At the r²SCAN level, Mn2AlSi3B24 (Pmn21) shows a net magnetization of 0.0 μB per atom.
According to r²SCAN, tetragonal ThMn2Si2 (No. 139) has a net magnetization of 0.0 μB per atom.
According to r2SCAN+rVV10, orthorhombic Fe2Au5As3 (No. 36) has a net magnetization of 0.0 μB per atom.
At the r²SCAN level, cubic Sr2Ta4H13 (No. 216) shows a net magnetization of 0.0 μB per atom.
According to r²SCAN, monoclinic RhNbO4 (No. 4) has a net magnetization of 0.0 μB per atom.
At the r²SCAN level, orthorhombic Ca3Sc (No. 57) (remark: the magnetic order is undecided) shows a net magnetization of 0.2 μB per atom.
At the r2SCAN+U level, rhombohedral Mg2FeOsO6 (No. 146) shows a net magnetization of 0.2 μB per atom.
At the r2SCAN+rVV10 level, trigonal CsTl2Fe3O6 (No. 150) shows a net magnetization of 0.0 μB per atom.
At the r²SCAN level, orthorhombic InAlSn (No. 44) shows a net magnetization of 0.0 μB per atom.
At the r2SCAN+rVV10 level, hexagonal Co2Te3 (No. 193) shows a net magnetization of 0.1 μB per atom.
According to r²SCAN, CsRbSrSi4 (R3) has a net magnetization of 0.0 μB per atom.
According to r²SCAN, tetragonal YTi4Mn2 (No. 139) has a net magnetization of 0.0 μB per atom.
At the r²SCAN level, GeRuO3 (Cmc21) shows a net magnetization of 0.0 μB per atom.
At the r²SCAN level, tetragonal Mn2RhGe (No. 123) shows a net magnetization of 0.0 μB per atom.
According to r²SCAN, monoclinic Cu2MgSiTeSe3 (No. 8) has a net magnetization of 0.0 μB per atom.
At the r2SCAN+rVV10 level, Ag3SbO3 (C2/m) shows a net magnetization of 0.0 μB per atom.
At the r2SCAN+rVV10 level, Cu3WSe5 (Cm) shows a net magnetization of 0.0 μB per atom.
At the r2SCAN+rVV10 level, orthorhombic scandium(III) sulfide (No. 71) shows a net magnetization of 0.0 μB per atom.
At the r²SCAN level, Mg4Co5Ru3 (P-6m2) shows a net magnetization of 0.7 μB per atom.
According to r²SCAN, orthorhombic ReMnGe2 (No. 31) has a net magnetization of 0.0 μB per atom.
At the r²SCAN level, Ba2ZnIrO6 (R-3m) shows a net magnetization of 0.0 μB per atom.
At the r²SCAN level, Al4Ge3 (R-3m) shows a net magnetization of 0.0 μB per atom.
At the r²SCAN level, monoclinic ScGaHfO5 (No. 6) shows a net magnetization of 0.0 μB per atom.
According to r2SCAN+U, monoclinic Cu2ZnNiO5 (No. 12) has a net magnetization of 0.2 μB per atom.
At the r2SCAN+rVV10 level, tetragonal BiSbOSeS (No. 129) shows a net magnetization of 0.0 μB per atom.
According to r²SCAN, Y2Cr3Sn5 (Cmcm) (remark: the magnetic order is undecided) has a net magnetization of 0.0 μB per atom.
At the r2SCAN+rVV10 level, monoclinic Hg4Po3Te (No. 6) shows a net magnetization of 0.0 μB per atom.
At the r²SCAN level, Al2O2(O2) (P-1) shows a net magnetization of 0.0 μB per atom.
At the r²SCAN level, monoclinic AuGe2O3(BO3) (No. 15) shows a net magnetization of 0.0 μB per atom.
According to r2SCAN+U, orthorhombic KFeO(CO3) (No. 62) has a net magnetization of 0.0 μB per atom.
According to r²SCAN, orthorhombic lithium antimonate (No. 52) has a net magnetization of 0.0 μB per atom.
At the r²SCAN level, orthorhombic Y4MnN5 (No. 71) shows a net magnetization of 0.0 μB per atom.